crystal	symmetry	case	method	remark	result
CoNiV2Sb4	P-31m, No. 162	-	GAM	doubtful: it includes the strain energy of another functional's geometry	energy relative to the P-3m1 order -1.701 meV/atom
VCu	P4/mmm	-	GGA-PBEsol	-	volume 12.2 Å³ per atom
Ga4AlN2As3	R3m, No. 160	+2% (0001) biaxial strain, out-of-plane dimension fixed	r²SCAN	-	calculated band gap 0.00 eV
Hf2Pd2GaBi	P-4m2	-	PET-OMat-S+D3(BJ) (machine-learned potential)	-	elastic constant C44 59.65 GPa; Poisson's ratio (Hill average) 0.315; longitudinal speed of sound in a polycrystal 4.183 km/s; transverse speed of sound in a polycrystal 2.173 km/s; elastic Debye temperature 264.7 K
TaRhAl5	P4/mmm, No. 123	-	HSEsol	-	calculated band gap 0.00 eV
stannite Cu2HgSnS4	-	ε_[100] = -3%, uniaxial	PET-OMAD-S (machine-learned potential)	-	volume 20.7 Å³ per atom
CeMnCuGe2	I-4m2, No. 119	-	TM	-	formation energy -0.52 eV per atom
ordered Mg0.75Cd0.25O	R-3m, No. 166	-	GGA-PBEsol	-	volume 10.3 Å³ per atom
CaV2In4	I4/mmm, No. 139	using the CaTi2In4 cell parameters	GGA-PBEsol	-	density of states within about 0.2 eV of the Fermi level 0.765 states/eV per atom; spin polarisation near the Fermi level -13.11 %; largest spin moment on one atom 0.623 μB
ordered MgZr0.5Ti0.5O3	R3, No. 146	(11-20) biaxial strain, ε = -1.2%	r²SCAN	-	strain normal to the (11-20) plane 0.897 %
FeCoPt	P6_3/mmc, No. 194	-	DFT-LDA	-	calculated band gap 0.00 eV
ScAlO3	R-3c, No. 167	-	GGA-PBEsol	doubtful: the cell is unstable against strain in DFT	elastic constant C11 2.05 GPa; elastic constant C12 602.8 GPa; elastic constant C13 94.06 GPa; elastic constant C33 321.2 GPa; elastic constant C44 104.3 GPa
ordered TaMoS3.5Te0.5	P3m1, No. 156	-	r2SCAN+D3(BJ)	-	volume 19.5 Å³ per atom
Mo3S4Te2	P3m1, No. 156	(0001) biaxial strain, ε = -3%	vdW-DF3-opt2	-	energy relative to the unstrained cell 28.58 meV/atom; mean in-plane stress, positive in tension -7.331 GPa
ordered Zr0.75Ti0.25Sb0.5As0.5	P-3m1, No. 164	ordered P3m1 structure with 5% unlike-atom pairs	PET-MAD-S 1.6 (machine-learned potential)	-	shear modulus (Hill average) 54.82 GPa; Young's modulus (Hill average) 139.8 GPa; highest zone-centre vibration of the computed cell 269.0 cm⁻¹; Poisson's ratio (Hill average) 0.275; longitudinal speed of sound in a polycrystal 5.078 km/s; transverse speed of sound in a polycrystal 2.828 km/s
SnPtNi6	P4/mmm, No. 123	-	GGA-PBEsol	-	formation energy -0.14 eV per atom
Fe3CoMn2	C2/m	-	PBEsol+DMFT	-	calculated band gap 0.00 eV
NbCo3Ge2	P4/mmm, No. 123	-	PBEsol+DMFT	-	largest lasting moment of a d shell in the paramagnet 0.279 μB; largest instantaneous moment of a d shell 1.730 μB; mass enhancement of the quasiparticles 1.494
Ge3SeTe2	Pmmn, No. 59	(100) biaxial strain, ε = +1%	HSE	-	longest distance from Ge to its first shell of neighbours 3.266 Å; strain normal to the (100) plane -0.320 %
lapieite (CuNiSbS3)	-	(001) biaxial strain, ε = -1%	r²SCAN	-	mean electron effective mass 0.57 electron masses
V4CrRu	P4/mmm	-	GGA-PBEsol	-	formation energy -0.23 eV per atom
ordered Nb2WSi1.5Ge0.5	Cm, No. 8	-	HSE	-	calculated band gap 0.00 eV
1T-NbSe2	-	+4.5% shear, axes [0001] and [11-20]	r2SCAN+rVV10	-	density of states within about 0.2 eV of the Fermi level 0.589 states/eV per atom; mean Fermi velocity 4.658 10⁵ m/s
Nb2CoAl4	Cm	spins alternating (110) planes	GGA-PBEsol	-	density of states within about 0.4 eV of the Fermi level 0.604 states/eV per atom; spin polarisation near the Fermi level -3.71 %; largest spin moment on one atom 0.385 μB; energy relative to the ferromagnetic start 0.82 meV per Co atom
Pt5ZnP	P4/mmm, No. 123	under an applied pressure of 2.5 GPa	OFR2	-	volume 14.7 Å³ per atom
Np	Im-3m, No. 229	-	BEEF-vdW	-	density of states within about 0.2 eV of the Fermi level 3.732 states/eV per atom; mean Fermi velocity 2.610 10⁵ m/s
CaSbAsO6	P-31m, No. 162	using the SrSbAsO6 cell parameters	r2SCANh	-	calculated band gap 4.20 eV
TeAsI	P21/m	-	HSE06+D3	-	shortest distance from As to its first shell of neighbours 2.685 Å; longest distance from As to its first shell of neighbours 3.195 Å
AlSnTe3	P-31m, No. 162	-	B3PW91	-	calculated smallest direct gap 1.673 eV
ordered TiIn0.5Al0.5	P4/mmm, No. 123	(100) biaxial strain, ε = +1.6%	HSE	-	volume 17.8 Å³ per atom
Au5Bi	P2/m, No. 10	-	r²SCAN	-	bulk modulus 111 GPa
Bi2AlS4Cl	C2/m, No. 12	-	PET-OMAD-S (machine-learned potential)	-	bulk modulus 32 GPa